DFT results

| Compound | Symmetry | Case | Method | Remark | Result |
|---|---|---|---|---|---|
| cubic BAs | - | C<sub>As</sub>–As<sub>B</sub> center | HSE | As_B–C_As can rearrange into a lower defect | net spin moment (charge -1) 0 μB |
| diamond cubic Si | Fd-3m | B on Si's site next to Ga on Si's site | HSE | another spin is within 0.1 eV | net spin moment (charge 0) 0 μB |